Within r2SCAN+rVV10, a near-interface Si dangling bond with three O neighbours in SiO2 on the polar 4H-SiC surfaces (4.6 Å into the amorphous SiO2 from interface 1, the Si face, (0001), of 4H-SiC against SiO2, total charge 0, reaction: Si-H + H2O → Si-OH + H2) (remark: one path at one site in one model; not checked against measurements) is found to have an initial-state energy relative to the isolated neutral passivated site and gas-phase H2O of -0.50 eV, a saddle-point energy measured from the neutral passivated site and a gas-phase H2O molecule at infinite separation of 1.33 eV and an energy of the final state with respect to the neutral passivated site alone and a free H2O molecule of -1.24 eV.